We ran DFT (PBE) on cubic NbOs (No. 221) and found that its formation energy is -0.1 eV atom⁻¹.
When tetragonal CsLa2Br4Cl (No. 140) is calculated with r2SCAN+rVV10, the formation energy is -2.1 eV atom⁻¹.
When tetragonal Cs2Sr(O2)2 (No. 122) is calculated with r2SCAN meta-GGA, the formation energy is -1.6 eV atom⁻¹.
When trigonal Na2PdC2 (No. 164) is calculated with HSEsol, the formation energy is 0.0 eV atom⁻¹.
When monoclinic CsTlOF2 (No. 12) is calculated with HSE06 hybrid DFT, the formation energy is -1.8 eV atom⁻¹.
We ran DFT (PBE) on tetragonal MnSiO2(OH)2 (No. 101) and found that its formation energy is -1.7 eV atom⁻¹.
When hexagonal BaCaSn (No. 189) is calculated with DFT (PBE), the formation energy is -0.7 eV atom⁻¹.
We ran r2SCAN meta-GGA on monoclinic CsLiCd3O4 (No. 6) (no spin) and found that its formation energy is -1.3 eV atom⁻¹.